First-principles data

Formula & Symmetry & System & lab value & Theory & Remark & Result \\
\hline
SrMgPt2Al & I-4m2 & - & - & r2SCAN+SOC & - & density of states within about 0.2 eV of the Fermi energy 0.397 states/eV per atom \\
MgZrRu4 & F-43m & +3% equibiaxial strain in (001) & - & LDA (VWN) & - & density of states within about 0.2 eV of the Fermi energy 1.141 states/eV per atom \\
brookite titanium dioxide & - & under +4.5% shear between [100] and [001] & unstrained TiO2 (rutile, P42/mnm): highest zone-centre phonon = 826 cm⁻¹ (single crystal, B2g mode) & GFN1-xTB (tight binding) & without LO-TO splitting & highest-frequency Γ mode without LO–TO splitting 745 cm-1 \\
magnesium metasilicate post-perovskite & Cmcm & - & MgSiO3 (α1): formation enthalpy = -1548.9 kJ/mol, or -3.2107 eV/atom (298 K) & RPA@r2SCAN & - & ΔE_f -2.90 eV per atom \\